Computed values

Formula	Case	Theory	Remark	Energy above the AbBcA BcAaB stacking [meV per unit cell]	Spacing of the atomic planes bounding the van der Waals gap [Å]	ω_shear (rigid layers) [cm-1]	Interlayer breathing mode frequency in the rigid-layer approximation [cm-1]
a bilayer of α-In2Se3-type Al2Te3 (fourfold side up) on α-In2Se3-type Al2Te3 (fourfold side down) in AbBcA CaBbC stacking	sites lettered from the bottom, anions in capitals	LDA	not checked against measurements	20.43	3.314	11.4	21.7